{"formula": "CdSbAs", "sg": "I212121", "case": "temperature: 600, bands: hse06, carriers: holes, doping: 19", "xc": "AMSET without the carriers' screening of phonons (r2SCAN's bands fitted to HSE06's, with spin-orbit coupling)", "thermoelectric power from AMSET for 10¹⁹ holes/cm³ at 600 K [uV/K]": 265, "p-type PF_max (AMSET, 600 K) [μW/(cm K²)]": 17.8, "p-type PF_max (AMSET, best axis, 600 K) [μW/(cm K²)]": 21.3, "AMSET peak σS² along the most favorable axis divided by σS² along the least favorable axis at equal p-type doping and 600 K": 1.3, "peak p-type ZT at 600 K with an assumed lattice thermal conductivity": 0.47}
{"formula": "stannite Cu2ZnSiTe4", "sg": "I-42m", "case": "temperature: 600, bands: hse06, carriers: holes, doping: 19", "xc": "AMSET without the carriers' screening of phonons (r2SCAN's bands fitted to HSE06's, with spin-orbit coupling)", "thermoelectric power from AMSET for 10¹⁹ holes/cm³ at 600 K [uV/K]": 346, "p-type PF_max (AMSET, 600 K) [μW/(cm K²)]": 30.4, "p-type PF_max (AMSET, best axis, 600 K) [μW/(cm K²)]": 30.7, "AMSET peak σS² along the most favorable axis divided by σS² along the least favorable axis at equal p-type doping and 600 K": 1.0, "peak p-type ZT at 600 K with an assumed lattice thermal conductivity": 1.04}
{"formula": "stannite Ag₂Se₄SiZn", "case": "temperature: 600, bands: hse06, carriers: holes, doping: 19", "xc": "AMSET without the carriers' screening of phonons (r2SCAN's bands fitted to HSE06's, with spin-orbit coupling)", "thermoelectric power from AMSET for 10¹⁹ holes/cm³ at 600 K [uV/K]": 479, "p-type PF_max (AMSET, 600 K) [μW/(cm K²)]": 10.4, "p-type PF_max (AMSET, best axis, 600 K) [μW/(cm K²)]": 12.1, "AMSET peak σS² along the most favorable axis divided by σS² along the least favorable axis at equal p-type doping and 600 K": 1.7, "peak p-type ZT at 600 K with an assumed lattice thermal conductivity": 0.49}
{"formula": "triclinic ruthenium tetraphosphide", "case": "temperature: 600, bands: hse06, carriers: holes, doping: 19", "xc": "AMSET without the carriers' screening of phonons (r2SCAN's bands fitted to HSE06's, with spin-orbit coupling)", "thermoelectric power from AMSET for 10¹⁹ holes/cm³ at 600 K [uV/K]": 475, "p-type PF_max (AMSET, 600 K) [μW/(cm K²)]": 41.9, "p-type PF_max (AMSET, best axis, 600 K) [μW/(cm K²)]": 80.0, "AMSET peak σS² along the most favorable axis divided by σS² along the least favorable axis at equal p-type doping and 600 K": 4.2, "peak p-type ZT at 600 K with an assumed lattice thermal conductivity": 1.48}
{"formula": "As₂Sr₂Zn", "sg": "Ibam", "case": "temperature: 600, bands: hse06, carriers: holes, doping: 19", "xc": "AMSET without the carriers' screening of phonons (r2SCAN's bands fitted to HSE06's, with spin-orbit coupling)", "thermoelectric power from AMSET for 10¹⁹ holes/cm³ at 600 K [uV/K]": 361, "p-type PF_max (AMSET, 600 K) [μW/(cm K²)]": 6.4, "p-type PF_max (AMSET, best axis, 600 K) [μW/(cm K²)]": 9.3, "AMSET peak σS² along the most favorable axis divided by σS² along the least favorable axis at equal p-type doping and 600 K": 3.3, "peak p-type ZT at 600 K with an assumed lattice thermal conductivity": 0.30}
{"formula": "Au₃P₆Sn₅", "sg": "I-43m", "case": "temperature: 600, bands: hse06, carriers: holes, doping: 19", "xc": "AMSET without the carriers' screening of phonons (r2SCAN's bands fitted to HSE06's, with spin-orbit coupling)", "thermoelectric power from AMSET for 10¹⁹ holes/cm³ at 600 K [uV/K]": 476, "p-type PF_max (AMSET, 600 K) [μW/(cm K²)]": 81.7, "p-type PF_max (AMSET, best axis, 600 K) [μW/(cm K²)]": 81.7, "AMSET peak σS² along the most favorable axis divided by σS² along the least favorable axis at equal p-type doping and 600 K": 1.0, "peak p-type ZT at 600 K with an assumed lattice thermal conductivity": 2.47}
{"formula": "Cl₆Cs₂MgSn", "sg": "Fm-3m", "case": "temperature: 600, bands: hse06, carriers: holes, doping: 19", "xc": "AMSET without the carriers' screening of phonons (r2SCAN's bands fitted to HSE06's, with spin-orbit coupling)", "thermoelectric power from AMSET for 10¹⁹ holes/cm³ at 600 K [uV/K]": 538, "p-type PF_max (AMSET, 600 K) [μW/(cm K²)]": 2.1, "p-type PF_max (AMSET, best axis, 600 K) [μW/(cm K²)]": 2.1, "AMSET peak σS² along the most favorable axis divided by σS² along the least favorable axis at equal p-type doping and 600 K": 1.0, "peak p-type ZT at 600 K with an assumed lattice thermal conductivity": 0.12}
{"formula": "AgCu₅O₃", "sg": "P-3m1", "case": "temperature: 600, bands: hse06, carriers: holes, doping: 19", "xc": "AMSET without the carriers' screening of phonons (r2SCAN's bands fitted to HSE06's, with spin-orbit coupling)", "thermoelectric power from AMSET for 10¹⁹ holes/cm³ at 600 K [uV/K]": 475, "p-type PF_max (AMSET, 600 K) [μW/(cm K²)]": 6.1, "p-type PF_max (AMSET, best axis, 600 K) [μW/(cm K²)]": 7.2, "AMSET peak σS² along the most favorable axis divided by σS² along the least favorable axis at equal p-type doping and 600 K": 1.9, "peak p-type ZT at 600 K with an assumed lattice thermal conductivity": 0.27}
{"formula": "Ag₄CdSi₂Te₇", "sg": "C2", "case": "temperature: 600, bands: hse06, carriers: holes, doping: 19", "xc": "AMSET without the carriers' screening of phonons (r2SCAN's bands fitted to HSE06's, with spin-orbit coupling)", "thermoelectric power from AMSET for 10¹⁹ holes/cm³ at 600 K [uV/K]": 333, "p-type PF_max (AMSET, 600 K) [μW/(cm K²)]": 10.5, "p-type PF_max (AMSET, best axis, 600 K) [μW/(cm K²)]": 13.4, "AMSET peak σS² along the most favorable axis divided by σS² along the least favorable axis at equal p-type doping and 600 K": 2.0, "peak p-type ZT at 600 K with an assumed lattice thermal conductivity": 0.45}
{"formula": "BaCdP₂Pb", "sg": "R-3m", "case": "temperature: 600, bands: hse06, carriers: holes, doping: 19", "xc": "AMSET without the carriers' screening of phonons (r2SCAN's bands fitted to HSE06's, with spin-orbit coupling)", "thermoelectric power from AMSET for 10¹⁹ holes/cm³ at 600 K [uV/K]": 344, "p-type PF_max (AMSET, 600 K) [μW/(cm K²)]": 9.8, "p-type PF_max (AMSET, best axis, 600 K) [μW/(cm K²)]": 11.5, "AMSET peak σS² along the most favorable axis divided by σS² along the least favorable axis at equal p-type doping and 600 K": 1.8, "peak p-type ZT at 600 K with an assumed lattice thermal conductivity": 0.47}
{"formula": "Bi₂Ta₃Te₅", "sg": "I-43m", "case": "temperature: 600, bands: hse06, carriers: holes, doping: 19", "xc": "AMSET without the carriers' screening of phonons (r2SCAN's bands fitted to HSE06's, with spin-orbit coupling)", "thermoelectric power from AMSET for 10¹⁹ holes/cm³ at 600 K [uV/K]": 460, "p-type PF_max (AMSET, 600 K) [μW/(cm K²)]": 106.3, "p-type PF_max (AMSET, best axis, 600 K) [μW/(cm K²)]": 106.3, "AMSET peak σS² along the most favorable axis divided by σS² along the least favorable axis at equal p-type doping and 600 K": 1.0, "peak p-type ZT at 600 K with an assumed lattice thermal conductivity": 2.62}
{"formula": "AsHg₂P₃", "sg": "Pc", "case": "temperature: 600, bands: hse06, carriers: holes, doping: 19", "xc": "AMSET without the carriers' screening of phonons (r2SCAN's bands fitted to HSE06's, with spin-orbit coupling)", "thermoelectric power from AMSET for 10¹⁹ holes/cm³ at 600 K [uV/K]": 444, "p-type PF_max (AMSET, 600 K) [μW/(cm K²)]": 29.3, "p-type PF_max (AMSET, best axis, 600 K) [μW/(cm K²)]": 39.0, "AMSET peak σS² along the most favorable axis divided by σS² along the least favorable axis at equal p-type doping and 600 K": 1.7, "peak p-type ZT at 600 K with an assumed lattice thermal conductivity": 1.11}
{"formula": "N₂SrTh", "sg": "R-3m", "case": "temperature: 600, bands: hse06, carriers: holes, doping: 19", "xc": "AMSET without the carriers' screening of phonons (r2SCAN's bands fitted to HSE06's, with spin-orbit coupling)", "thermoelectric power from AMSET for 10¹⁹ holes/cm³ at 600 K [uV/K]": 396, "p-type PF_max (AMSET, 600 K) [μW/(cm K²)]": 6.4, "p-type PF_max (AMSET, best axis, 600 K) [μW/(cm K²)]": 7.5, "AMSET peak σS² along the most favorable axis divided by σS² along the least favorable axis at equal p-type doping and 600 K": 1.9, "peak p-type ZT at 600 K with an assumed lattice thermal conductivity": 0.30}
{"formula": "Y4NiRh3BiTe3", "sg": "R3m", "case": "temperature: 600, bands: hse06, carriers: holes, doping: 19", "xc": "AMSET without the carriers' screening of phonons (r2SCAN's bands fitted to HSE06's, with spin-orbit coupling)", "thermoelectric power from AMSET for 10¹⁹ holes/cm³ at 600 K [uV/K]": 262, "p-type PF_max (AMSET, 600 K) [μW/(cm K²)]": 31.3, "p-type PF_max (AMSET, best axis, 600 K) [μW/(cm K²)]": 32.6, "AMSET peak σS² along the most favorable axis divided by σS² along the least favorable axis at equal p-type doping and 600 K": 1.1, "peak p-type ZT at 600 K with an assumed lattice thermal conductivity": 0.89}
{"formula": "CsCuO", "sg": "Cmcm", "case": "temperature: 600, bands: hse06, carriers: holes, doping: 19", "xc": "AMSET without the carriers' screening of phonons (r2SCAN's bands fitted to HSE06's, with spin-orbit coupling)", "thermoelectric power from AMSET for 10¹⁹ holes/cm³ at 600 K [uV/K]": 506, "p-type PF_max (AMSET, 600 K) [μW/(cm K²)]": 5.6, "p-type PF_max (AMSET, best axis, 600 K) [μW/(cm K²)]": 16.9, "AMSET peak σS² along the most favorable axis divided by σS² along the least favorable axis at equal p-type doping and 600 K": 917.3, "peak p-type ZT at 600 K with an assumed lattice thermal conductivity": 0.26}
{"formula": "Ca₆HNSn₂", "sg": "Fm-3m", "case": "temperature: 600, bands: hse06, carriers: holes, doping: 19", "xc": "AMSET without the carriers' screening of phonons (r2SCAN's bands fitted to HSE06's, with spin-orbit coupling)", "thermoelectric power from AMSET for 10¹⁹ holes/cm³ at 600 K [uV/K]": 417, "p-type PF_max (AMSET, 600 K) [μW/(cm K²)]": 25.5, "p-type PF_max (AMSET, best axis, 600 K) [μW/(cm K²)]": 25.5, "AMSET peak σS² along the most favorable axis divided by σS² along the least favorable axis at equal p-type doping and 600 K": 1.0, "peak p-type ZT at 600 K with an assumed lattice thermal conductivity": 0.89}
{"formula": "BiCs₂K", "sg": "P6₃/mmc", "case": "temperature: 600, bands: hse06, carriers: holes, doping: 19", "xc": "AMSET without the carriers' screening of phonons (r2SCAN's bands fitted to HSE06's, with spin-orbit coupling)", "thermoelectric power from AMSET for 10¹⁹ holes/cm³ at 600 K [uV/K]": -278, "p-type PF_max (AMSET, 600 K) [μW/(cm K²)]": 1.7, "p-type PF_max (AMSET, best axis, 600 K) [μW/(cm K²)]": 2.3, "AMSET peak σS² along the most favorable axis divided by σS² along the least favorable axis at equal p-type doping and 600 K": 1.6, "peak p-type ZT at 600 K with an assumed lattice thermal conductivity": 0.10}
{"formula": "AgAuAs2Te2", "sg": "C2", "xc": "AMSET without the carriers' screening of phonons (r2SCAN's bands fitted to HSE06's, with spin-orbit coupling)", "thermoelectric power from AMSET for 10¹⁹ holes/cm³ at 600 K [uV/K]": 440, "polar optical phonon scattering rate of holes in the pure crystal at 600 K [per ps]": 16.6}
{"formula": "CdCu₂Te₄Ti", "sg": "P-42m", "case": "temperature: 600, bands: hse06, carriers: holes, doping: 19", "xc": "AMSET without the carriers' screening of phonons (r2SCAN's bands fitted to HSE06's, with spin-orbit coupling)", "thermoelectric power from AMSET for 10¹⁹ holes/cm³ at 600 K [uV/K]": 384}
{"formula": "Au₄O₅W", "sg": "I-4", "case": "temperature: 600, bands: hse06, carriers: holes, doping: 19", "xc": "AMSET without the carriers' screening of phonons (r2SCAN's bands fitted to HSE06's, with spin-orbit coupling)", "thermoelectric power from AMSET for 10¹⁹ holes/cm³ at 600 K [uV/K]": 533}
{"formula": "Ag₄O₅W", "sg": "I-4", "case": "temperature: 600, bands: hse06, carriers: holes, doping: 19", "xc": "AMSET without the carriers' screening of phonons (r2SCAN's bands fitted to HSE06's, with spin-orbit coupling)", "thermoelectric power from AMSET for 10¹⁹ holes/cm³ at 600 K [uV/K]": 531, "p-type PF_max (AMSET, 600 K) [μW/(cm K²)]": 10.2, "p-type PF_max (AMSET, best axis, 600 K) [μW/(cm K²)]": 30.7, "AMSET peak σS² along the most favorable axis divided by σS² along the least favorable axis at equal p-type doping and 600 K": 956.1, "peak p-type ZT at 600 K with an assumed lattice thermal conductivity": 0.45}
{"formula": "CaSn4Te5", "sg": "I4/m", "case": "temperature: 600, bands: hse06, carriers: holes, doping: 19", "xc": "AMSET without the carriers' screening of phonons (r2SCAN's bands fitted to HSE06's, with spin-orbit coupling)", "thermoelectric power from AMSET for 10¹⁹ holes/cm³ at 600 K [uV/K]": 343, "p-type PF_max (AMSET, 600 K) [μW/(cm K²)]": 47.1, "p-type PF_max (AMSET, best axis, 600 K) [μW/(cm K²)]": 55.3, "AMSET peak σS² along the most favorable axis divided by σS² along the least favorable axis at equal p-type doping and 600 K": 1.3, "peak p-type ZT at 600 K with an assumed lattice thermal conductivity": 1.57}
{"formula": "BiSbTe₄", "sg": "P3m1", "case": "temperature: 600, bands: hse06, carriers: holes, doping: 19", "xc": "AMSET without the carriers' screening of phonons (r2SCAN's bands fitted to HSE06's, with spin-orbit coupling)", "thermoelectric power from AMSET for 10¹⁹ holes/cm³ at 600 K [uV/K]": -142, "p-type PF_max (AMSET, 600 K) [μW/(cm K²)]": 8.1, "p-type PF_max (AMSET, best axis, 600 K) [μW/(cm K²)]": 12.0, "AMSET peak σS² along the most favorable axis divided by σS² along the least favorable axis at equal p-type doping and 600 K": 29.1, "peak p-type ZT at 600 K with an assumed lattice thermal conductivity": 0.30}
{"formula": "HfBr2", "sg": "P63/mmc", "case": "temperature: 600, bands: hse06, carriers: holes, doping: 19", "xc": "AMSET without the carriers' screening of phonons (r2SCAN's bands fitted to HSE06's, with spin-orbit coupling)", "thermoelectric power from AMSET for 10¹⁹ holes/cm³ at 600 K [uV/K]": 405, "p-type PF_max (AMSET, 600 K) [μW/(cm K²)]": 34.4, "p-type PF_max (AMSET, best axis, 600 K) [μW/(cm K²)]": 50.7, "AMSET peak σS² along the most favorable axis divided by σS² along the least favorable axis at equal p-type doping and 600 K": 22.7, "peak p-type ZT at 600 K with an assumed lattice thermal conductivity": 1.34}